First-principles data

compound	system	functional	remark	weight of Ti-centered 4s orbitals in the relaxed anion's excess-electron orbital [%]	weight of Ti-centered 3d orbitals in the relaxed anion's excess-electron orbital [%]	portion of the geometry-optimised anion's extra-electron orbital falling outside the shells occupied in the free atoms [%]	r_rms (added-electron orbital, anion at its optimized geometry) [angstrom]
gaseous TiCl(NMe2)	name: chloro(dimethylamido)titanium	ωB97M-V//ωB97X-D3(BJ)	a ground state's spin is unsure	56	33	9	2.3